Compound & Space group & System & Functional & Remark & Result \\
\hline
AgAuBa₂Lu₂Se₂Te₄ & Amm2, orthorhombic & - & DD-r2SCANH & - & calculated E_g^dir 2.068 eV \\
Ta2Ni4Al3Ge3 & I4/mmm & - & PBEsol & - & lowest Γ-point phonon frequency excluding acoustic modes (imaginary reported as negative) 71.47 1/cm \\
pyrochlore Sc2Si2O7 & Fd-3m & -1% biaxial strain in the (111) plane & PBEsol & - & E_strained − E_unstrained 2.836 meV per atom; average of the two in-plane principal stresses (tension taken as positive) -5.079 GPa \\
AuCa₂ & I4/mmm, tetragonal & - & PBEsol & without LO-TO splitting & highest-frequency Γ mode without LO–TO splitting 198 1/cm \\